At the r2SCAN+U level, SnNiTeO6 in P-31c shows a m*_DOS (electrons) of 0.27 m_0, an effective conduction band density of states (300 K) of 3.5e+18 cm^-3, a CB1–CB2 separation within the CBM spin channel of 2.49 eV, an effective mass of a hole (m*h) of 4.6 m_0, a hole density-of-states effective mass of 8.0 m_0 and a valence band effective density of states Nv at 300 K of 5.7e+20 cm^-3.